GeZr$_{2}$TiO$_{8}$ in P-4m2, no. 115, with the lattice vectors of HfZr$_{2}$TiO$_{8}$ / DFT-PBE / harmonic average of the effective mass of holes over crystal directions: 1.895 m_e
SnGeSTe in R3m / r2SCAN+rVV10 / harmonic average of the effective mass of holes over crystal directions: 0.126 m_e